Computed values

Within DFT-r2SCAN, LiAgAlGaS4 (I-4, no. 82) is found to have a hole conductivity effective mass (directional harmonic mean) of 1.542 m₀, a VRH shear modulus G of 23.12 GPa, an E_Hill of 61.17 GPa, a C11 of 78.57 GPa, a C12 of 42.80 GPa and a C13 of 49.98 GPa. Pb2Sn2S3Te (P-1) was studied in DFT-HSE06 (remark: doubtful), where its hole conductivity effective mass (directional harmonic mean) equals 0.094 m₀.